Calculated properties

At the HSE06 level, zinc-site hafnium in chalcopyrite ZnSiAs2 (10% Hf) shows a theoretical widest gap near the Fermi level of 0.963 eV, a theoretical gap between filled and empty levels of 0.475 eV, a net spin moment of the cell of 2 μB and a largest spin moment on one atom of 0.845 μB. In experiments on undoped ZnSiAs2 (chalcopyrite, I-42d), the band gap is 1.7 eV (300 K, direct).